Calculated properties

[DFT-r2SCAN] ScPtGe in Pnma: density = 9.97 g/cm³, energy above competing phases = -90 meV/atom, cohesive energy = 5.68 eV/atom, states at Fermi level = 0.37 per eV per atom